Computed values

1. CaHfPd₆ intermetallic (No. 123): DFT-r2SCAN resistivity times mean free path along worst axis 18.3 ×10⁻¹⁶ Ω m²
2. La₃Ag₉Zn₂ intermetallic (No. 71): DFT-r2SCAN unscreened plasma energy of free electrons 3.53 eV, least unscreened plasma energy over polarisations 3.00 eV, lowest plasmon 10.07 eV, plasmonic quality −ε1/ε2 at 633 nm 0.71, sunlight absorbed by an opaque piece 32 %, daylight through a 10 nm film 32 %
3. Ca₅GaAl₄Si₅ (calcium gallium aluminum silicide) (No. 187): DFT-r2SCAN shear modulus 41.5 GPa, Young's modulus 101 GPa, Poisson ratio 0.21, density 2.60 g/cm³, hydrostatic bulk modulus 52.7 GPa, universal anisotropy index 0.51
4. Au₂TcBr₆ (gold technetium bromide) (No. 15): r2SCAN+rVV10 theoretical least direct gap 0.76 eV, theoretical band gap with spin-orbit coupling 0.67 eV
5. Ni₂FeSe₆ (nickel iron selenide) (No. 12): DFT-HSE06 theoretical band gap 0.00 eV
6. MnFe₁₄Ge (manganese iron germanide) (No. 65): DFT-r2SCAN mean Bader basin volume (Mn) 11.3 Å³, mean Bader basin volume (Fe) 11.7 Å³, mean Bader basin volume (Ge) 14.9 Å³
7. K2Hf(BO3)2 (R-3m): r2SCAN shifted to the HSE06 gap refractive index at 589 nm (across c) 1.74, refractive index at 589 nm (along c) 1.67
8. Ni₂CuAl intermetallic (No. 225): DFT-r2SCAN site moments (Ni) 0.17 μB